Simulation summary

tetragonal CrNi2S4 (space group I-42m) | vdW-DF-cx | DOS within ~0.4 eV of E_F 0.764 states/eV per atom
cubic AuPdLaCa (space group F-43m) | PBEsol | ΔE_f -0.72 eV atom⁻¹
hexagonal Al2RhTi (space group P-6m2) | WC | volume 15.2 Å^3/atom
hexagonal InHf4ZnC2 (space group P-6m2) | SCAN+rVV10 (remark: doubtful: it includes the strain energy of another functional's geometry) | ΔE_f -0.72 eV atom⁻¹
tetragonal RuTa2 (space group P4/mmm) | GAM | ΔE_f -0.28 eV atom⁻¹
tetragonal Al3Nb (space group P4/mmm) | PET-OMAD-S (machine-learned potential) | lowest ω_opt(Γ) (< 0 if imaginary) 84.57 cm-1
cubic ordered Sc3Al0.5Ga0.5N (space group Fm-3m) | PET-OMat-S (machine-learned potential) | volume 17.1 Å^3/atom
GaB2N2P (space group I-4m2), +2.4% biaxial strain in the (001) plane | PBEsol | lowest ω_opt(Γ) (< 0 if imaginary) 215.7 cm-1